compound; space group; case; functional; remark; eQV_zz/h for ³⁵Cl [MHz]
4H-silicon carbide; P6_3mc; Cl-Mg pair (Cl_{C}–Mg_{Si}), 4H polytype, charge 0, spin 1/2, on the hexagonal site of C and the quasi-cubic site of Si, about C1 symmetry, nucleus: Cl with 3 Si at 2.21 to 2.47 Å and 1 Mg at 2.32 Å, part of the defect, 2.47 Å from the atom with the most spin; DD-PBE0 on HSE06 geometries; the sign means little, as η is near 1; 18.4